Compound & Case & Theory & Remark & Isotropic hyperfine coupling a_iso(¹H) [MHz] & Principal ¹H hyperfine coupling constant of least magnitude [MHz] & Intermediate-magnitude principal value of the ¹H hyperfine tensor [MHz] & Strongest principal hyperfine coupling to the hydrogen-1 nucleus [MHz] \\
\hline
InGaZnO4 with an amorphous structure & H atom (neighbours Ga at 1.70 Å (which has 5 O), In at 1.88 Å (4 O); nearest O at 2.31 and 2.37 Å) at an O vacancy with one H 2.9 Å away (charge 0; as H on metal; the missing O was bonded to 3 In and 1 Ga; the metals nearest to the vacant site are In at 1.8 Å, In at 2.2 Å, Ga at 2.2 Å, In at 3.4 Å and In at 3.6 Å) & DFT (r2SCAN) & not checked against measurements; a learned potential made the glass; it may ionize in a larger cell; this form is never the stable one in HSE06 & 156 & 153 & 155 & 160 \\
amorphous gallium zinc oxide with an atomic Ga:Zn ratio of 1:2 & H atom (neighbours Zn at 1.65 Å (which has 3 O), Zn at 1.71 Å (3 O); nearest O at 2.91 and 2.96 Å) at an O vacancy holding one H (charge 0; as H on metal; the missing O was bonded to 1 Ga and 2 Zn; nearest metals Zn at 1.7 Å, Ga at 1.9 Å, Zn at 2.3 Å, Zn at 3.2 Å and Zn at 3.4 Å) & HSE06 on r²SCAN geometries & not checked against measurements; a learned potential made the glass; it may ionize in a larger cell; this form is never the stable one in HSE06 & 148 & 144 & 146 & 154 \\